PET-OMAD-S (machine-learned potential) predicts that fluorite-type PtSn2 (Fm-3m) has a B_0 of 93 GPa.